DFT results

Crystal, Symmetry, Method, Result
CrMnP₂, "Pmn2₁, #31", r²SCAN, worst-axis resistivity scaling figure of merit ρ0 × λ 36.4 ×10⁻¹⁶ Ω m²; transport spin polarization 92 %
RbKAgAs, P21/m, r²SCAN+rVV10 shifted to the HSE06 gap, n(0) 2.56; electronic part of the relative permittivity (εel) 6.54; refractive index n (λ = 589 nm) 3.20; double refraction at long wavelengths 0.408; birefringence Δn at 589 nm 0.989; photon energy at which the direct absorption coefficient reaches 1 μm⁻¹ 2.15 eV
La₃Pt₂Si₂N₃, "I4/mmm, #139", r²SCAN, nearest-neighbour bond length d(Si–N) 1.72 Å; nearest-neighbour bond length d(Pt–Si) 2.42 Å; nearest-neighbour bond length d(La–N) 2.45 Å
Fe3Ni12Rh, P4/mmm, r²SCAN, Rh-site Vzz -1.25 ×10²¹ V/m²; EFG asymmetry parameter η at the Rh site 0.00
ZrTiCo, "P2₁/m, #11", r²SCAN, average Bader charge of Zr 1.15 e; average Bader charge of Ti 0.71 e; average Bader charge of Co -1.86 e
LuNiC₂, "Amm2, #38", r²SCAN, V/N 11.4 A^3/atom
Zr2ZnN, R-3m, r²SCAN, electronic DOS at the Fermi energy 0.44 per eV per atom
Sc₄Ir₅Ga, "P4/mmm, #123", r²SCAN, energy width ΔE of the hyperbolic window 0.00 eV; average interband ε₂ between 800 and 2500 nm 56
Sr₂Ag₄GaSn₃, "P4̄m2, #115", r²SCAN, nearest-neighbour bond length d(Ag–Sn) 2.72 Å; nearest-neighbour bond length d(Ag–Ga) 2.76 Å; nearest-neighbour bond length d(Sr–Sn) 3.51 Å
Cs₂Cu₂IrO₆, "R3̄m, #166", r²SCAN+U, energy width ΔE of the hyperbolic window 0.90 eV; average interband ε₂ between 800 and 2500 nm 20
SrMgCu₂Zn₂, "P3̄m1, #164", r²SCAN, ε1 at 633 nm -11; imaginary part of the dielectric constant at a wavelength of 633 nm 14
AlVO₄, "C222₁, #20", r²SCAN, Al 3p orbital occupancy per atom 0.6; normalized first moment of the occupied Al 3p projected density of states about the VBM -3.08 eV; V 3d orbital occupancy per atom 2.9; normalized first moment of the occupied V 3d projected density of states about the VBM -3.25 eV; O 2p orbital occupancy per atom 4.9; normalized first moment of the occupied O 2p projected density of states about the VBM -2.10 eV